Q: What does PBEsol ΔSCF on r2SCAN geometries give for interstitial H in cubic Y2O3 (Ia-3) (charge -1, atom: Y with 6 O at 2.24 to 2.39 Å and 1 H at 2.31 Å, 2.3 Å from the defect) (remark: such values missed their lab check, which had only other elements)?
A: The Y 3d binding energy shift with respect to the corresponding site in the pristine bulk is -0.31 eV and the Y 3d XPS chemical shift vs. the mean of all yttrium sites in the defect-free crystal is -0.34 eV.